Simulation summary

1. [Ni(OH)₃(H₂O)₃] (solvent: water), octahedral, doublet: B3LYP-D4/C-PCM with 12 explicit outer waters average Ni–O distance to the hydroxo ligands 1.875 angstrom, Ni–water bond distance (avg.) 2.118 angstrom, mean count of donated hydrogen bonds to outer-sphere water 6.7, average number of HBs accepted from the outer solvating waters 6